At the vdW-DF2 level, SnSc₄Se₇ (P-3m1, #164) shows a volume per atom of 27 Å³/atom.
According to r²SCAN+SOC, Hf5Zr3S4 (Cm) (remark: doubtful: it includes the strain energy of another functional's geometry) has a mixing energy relative to Zr₂S and Hf₂S in the P-3m1 structure of 2.974 meV per atom.
At the DFT (r2SCAN) level, YZrTi₂P₂ (I4mm, #107) (on the lattice of ScZrTi2P2) shows an electronic DOS in a window of about ±0.2 eV centered on the Fermi energy of 0.697 states/eV per atom.
According to r²SCAN-L, AlZr2Au3 (P4/mmm) (on the lattice of MgZr2Au3) has an electronic DOS in a window of about ±0.2 eV centered on the Fermi energy of 0.798 states/eV per atom.